1. the reaction CH3C* → CH3* + C* on Rh(100): harmonic transition-state theory on optB88-vdW//rev-vdW-DF2 (remark: the same calculation in rev-vdW-DF2 missed its lab check on barriers) log10 of the rate constant of the forward reaction in s⁻¹ at 200 °C 0.8, log10 of the rate constant of the forward reaction in s⁻¹ at 300 °C 3.0, log10 of the rate constant of the forward reaction in s⁻¹ at 400 °C 4.5, log10 of the reverse rate constant in s⁻¹ at 300 °C, per site at unit coverages 4.4
2. the reaction Ru(acac)3* + O* → Ru(CH3C(O)CHC(CH2)O)(acac)2* + OH* on Ru(0001) precovered with 5.0 O per nm², 1.59 nm² cell, acac: acetylacetonate: harmonic transition-state theory on RPBE//rev-vdW-DF2 (remark: may be too fast, as any rise to the separated fragments isn't counted) common logarithm of the rate constant of the forward reaction in s⁻¹ per site, at 200 °C and unit coverages 1.6, common logarithm of the rate constant of the forward reaction in s⁻¹ per site, at 300 °C and unit coverages 3.6, common logarithm of the rate constant of the forward reaction in s⁻¹ per site, at 400 °C and unit coverages 5.0
3. reaction MoCp(CO)2(NO)* + O* → Mo(CO)2(NO)* + cyclo[CH(O)CHCHCHCH]* on Mo(111): harmonic transition-state theory on rev-vdW-DF2 (remark: this method missed its lab check on barriers; an adsorbate's ring lies on the surface, and has nearly left its metal; the path's real top is probably higher; only an estimate, as no saddle converged) common logarithm of the rate constant of the forward reaction in s⁻¹ per site, at 200 °C and unit coverages -11.7, common logarithm of the rate constant of the forward reaction in s⁻¹ per site, at 300 °C and unit coverages -7.6, common logarithm of the rate constant of the forward reaction in s⁻¹ per site, at 400 °C and unit coverages -4.7
4. the reaction RuH(PF3)2* → Ru(PF3)2* + H* on Al/Ru-terminated RuAl(110): harmonic transition-state theory on optB88-vdW//rev-vdW-DF2 (remark: the same calculation in rev-vdW-DF2 missed its lab check on barriers; the saddle has no imaginary mode on a rigid slab) log10 of the rate constant of the forward reaction in s⁻¹ at 200 °C 12.4, log10 of the rate constant of the forward reaction in s⁻¹ at 300 °C 12.5, log10 of the rate constant of the forward reaction in s⁻¹ at 400 °C 12.5
5. CH2NH2* dissociation to CHNH2* + H* at the (111) surface of platinum: harmonic transition-state theory on RPBE//rev-vdW-DF2 log10 of the rate constant of the forward reaction in s⁻¹ at 200 °C 3.6, log10 of the rate constant of the forward reaction in s⁻¹ at 300 °C 5.2, log10 of the rate constant of the forward reaction in s⁻¹ at 400 °C 6.4, log10 of the reverse rate constant in s⁻¹ at 300 °C, per site at unit coverages 5.7
6. the reaction Mo((CH3)3CN)2(N(CH3)2)2* → Mo((CH3)3CN)2(CH3NCH2)(N(CH3)2)* + H* on Si-terminated Mo3Si(110): harmonic transition-state theory on RPBE//rev-vdW-DF2 (remark: the reactant is unbound in this method, so this means little) log10 of the rate constant of the forward reaction in s⁻¹ at 200 °C 7.3, log10 of the rate constant of the forward reaction in s⁻¹ at 300 °C 8.3, log10 of the rate constant of the forward reaction in s⁻¹ at 400 °C 9.1
7. reaction Hdmap* → dmap* + H* on Al/Cu-terminated η2-CuAl(001) (axes b < c < a), Hdmap: 1-dimethylamino-2-propanol, dmap: 1-dimethylamino-2-propoxide: harmonic transition-state theory on rev-vdW-DF2 (remark: this method missed its lab check on barriers) log10 of the rate constant of the forward reaction in s⁻¹ at 200 °C 11.3, log10 of the rate constant of the forward reaction in s⁻¹ at 300 °C 11.5, log10 of the rate constant of the forward reaction in s⁻¹ at 400 °C 11.7, log10 of the reverse rate constant in s⁻¹ at 300 °C, per site at unit coverages 1.2, base-10 logarithm of the reactive sticking coefficient at 300 °C 0.0
8. OH* → H* + O* on Al-terminated Ni2Al3(10-11): harmonic transition-state theory on rev-vdW-DF2 (remark: this method missed its lab check on barriers) log10 of the rate constant of the forward reaction in s⁻¹ at 200 °C 5.7, log10 of the rate constant of the forward reaction in s⁻¹ at 300 °C 6.9, log10 of the rate constant of the forward reaction in s⁻¹ at 400 °C 7.8, log10 of the reverse rate constant in s⁻¹ at 300 °C, per site at unit coverages -0.7
9. Si2H6* dissociation into SiH3SiH2* and H* on the Si-terminated (112) surface of tetragonal MoSi2 with 16.9 preadsorbed F atoms per nm², lateral cell area: 1.24 nm²: harmonic transition-state theory on rev-vdW-DF2 (remark: this method missed its lab check on clean surfaces' barriers; the surface itself rearranges; the layer has a lower arrangement that the search missed; the layer rearranges into a higher form than its reference, and a lower one may exist; may include a further rebuilding of the surface) log10 of the rate constant of the forward reaction in s⁻¹ at 200 °C -2.1, log10 of the rate constant of the forward reaction in s⁻¹ at 300 °C 0.2, log10 of the rate constant of the forward reaction in s⁻¹ at 400 °C 1.8
10. the reaction SiH2F2* → SiH2F* + F* on Ni/Si-terminated NiSi(010) (axes b < a < c): harmonic transition-state theory on optB88-vdW//rev-vdW-DF2 (remark: the same calculation in rev-vdW-DF2 missed its lab check on barriers) log10 of the rate constant of the forward reaction in s⁻¹ at 200 °C 4.7, log10 of the rate constant of the forward reaction in s⁻¹ at 300 °C 6.1, log10 of the rate constant of the forward reaction in s⁻¹ at 400 °C 7.1, base-10 logarithm of the reactive sticking coefficient at 300 °C -4.6
11. scission of Al(C2H5)2(CH3O)* into Al(C2H5)(CH3O)* and C2H5* on Al-terminated ZrAl3 (110) in the D0₂₃ (ZrAl3-type) structure: harmonic transition-state theory on RPBE//rev-vdW-DF2 log10 of the rate constant of the forward reaction in s⁻¹ at 200 °C 11.0, log10 of the rate constant of the forward reaction in s⁻¹ at 300 °C 11.2, log10 of the rate constant of the forward reaction in s⁻¹ at 400 °C 11.4, log10 of the reverse rate constant in s⁻¹ at 300 °C, per site at unit coverages 7.0, base-10 logarithm of the reactive sticking coefficient at 300 °C -0.8
12. NH2* → NH* + H* on Si-terminated HfSi(210) (b < c < a): harmonic transition-state theory on rev-vdW-DF2 (remark: this method missed its lab check on barriers) log10 of the rate constant of the forward reaction in s⁻¹ at 200 °C 4.2, log10 of the rate constant of the forward reaction in s⁻¹ at 300 °C 5.7, log10 of the rate constant of the forward reaction in s⁻¹ at 400 °C 6.8, log10 of the reverse rate constant in s⁻¹ at 300 °C, per site at unit coverages 0.3
13. C2* → 2 C* on the Ir(100) surface: harmonic transition-state theory on r2SCAN+rVV10//rev-vdW-DF2 (remark: the same calculation in rev-vdW-DF2 missed its lab check on barriers) log10 of the rate constant of the forward reaction in s⁻¹ at 200 °C 1.4, log10 of the rate constant of the forward reaction in s⁻¹ at 300 °C 3.5, log10 of the rate constant of the forward reaction in s⁻¹ at 400 °C 4.9, log10 of the reverse rate constant in s⁻¹ at 300 °C, per site at unit coverages -9.2
14. splitting of surface-bound Al(CH3)2Cl into surface-bound Al(CH3)2 and Cl on the Al/Rh-terminated (110) face of RhAl already carrying 11.9 adsorbed fluorine atoms per square nanometer, lateral cell area: 1.01 nm²: harmonic transition-state theory on r2SCAN+rVV10//rev-vdW-DF2 (remark: the same calculation in rev-vdW-DF2 missed its lab check on clean surfaces' barriers; the surface itself rearranges; the layer rearranges into a higher form than its reference, and a lower one may exist; an adsorbed state may be short-lived; it may split as it lands; the layer has a lower arrangement that the search missed; may include a further rebuilding of the surface; may be too fast, as any rise to the separated fragments isn't counted) log10 of the rate constant of the forward reaction in s⁻¹ at 200 °C 10.0, log10 of the rate constant of the forward reaction in s⁻¹ at 300 °C 10.8, log10 of the rate constant of the forward reaction in s⁻¹ at 400 °C 11.3
15. the reaction SiCl4* → SiCl3* + Cl* on Si-terminated C54-TiSi2(111) precovered with 8.8 CH3 per nm², 1.36 nm² cell: harmonic transition-state theory on r2SCAN+rVV10//rev-vdW-DF2 (remark: the same calculation in rev-vdW-DF2 missed its lab check on clean surfaces' barriers; the surface itself rearranges; may include a further rebuilding of the surface; the barrier may be too low, as DFT didn't follow the whole path; may be too fast, as any rise to the separated fragments isn't counted) log10 of the rate constant of the forward reaction in s⁻¹ at 200 °C -6.4, log10 of the rate constant of the forward reaction in s⁻¹ at 300 °C -3.0, log10 of the rate constant of the forward reaction in s⁻¹ at 400 °C -0.7, log10 of the reactive sticking coefficient at 300 °C, neglecting site blocking by the layer -15.9
16. reaction Hf(N(CH3)2)3Cp(NH)* → Hf(N(CH3)2)2Cp(NH)* + N(CH3)2* on Hf/N-terminated HfN(100): harmonic transition-state theory on r2SCAN+rVV10//rev-vdW-DF2 (remark: the same calculation in rev-vdW-DF2 missed its lab check on barriers) log10 of the rate constant of the forward reaction in s⁻¹ at 200 °C 7.9, log10 of the rate constant of the forward reaction in s⁻¹ at 300 °C 8.8, log10 of the rate constant of the forward reaction in s⁻¹ at 400 °C 9.5, log10 of the reverse rate constant in s⁻¹ at 300 °C, per site at unit coverages 3.6